Computed values

At the DFT (PBEsol) level, an isolated Mn impurity in MnPt11Ge24 (P2/m, #10) shows a dopant heat of solution ΔH_sol of 0.31 eV, a dopant solution energy at the solubility limit of 0.69 eV, a volume change per dopant atom of -3.2 Å³ and a dopant–vacancy binding energy of -0.34 eV.
At the r2SCAN+rVV10 level, Hf3InN (Cmcm) shows an elongation of the equilibrium morphology of 1.01, a flatness of the crystal's equilibrium form of 1.063, an area fraction of the dominant facet family in the Wulff shape of 28 %, an area-averaged γ of the equilibrium crystal shape (ECS) of 2.13 J/m², an E_form (5 nm NP) of -0.711 eV/atom and a Wulff shape sphericity Ψ of 0.95.